DFT results

Within DD-RSH-CAM, as a correction to r2SCAN+rVV10, a (001)-oriented surface of C2N2 (Pbca, No. 61) (against: Si) (remark: about 0.5 eV more on a face of like energy) is found to have an ionisation energy by DD-RSH-CAM of 11.00 eV and an electron affinity by DD-RSH-CAM of 2.48 eV.
Within DD-RSH-CAM, as a correction to r2SCAN+rVV10, a (010)-oriented surface of Al2MgN4Si (Pmn21, No. 31) is found to have an ionisation energy by DD-RSH-CAM of 7.03 eV and an electron affinity by DD-RSH-CAM of 0.43 eV.
Within DD-RSH-CAM, as a correction to r2SCAN+rVV10, a (110)-oriented surface of chalcopyrite AgInTe2 is found to have an ionisation energy by DD-RSH-CAM of 5.55 eV and an electron affinity by DD-RSH-CAM of 4.16 eV.
Within DD-RSH-CAM, as a correction to r2SCAN+rVV10, a (110)-oriented surface of AgBiMo2O8 (C2/m, No. 12) is found to have an ionisation energy by DD-RSH-CAM of 7.51 eV and an electron affinity by DD-RSH-CAM of 3.88 eV.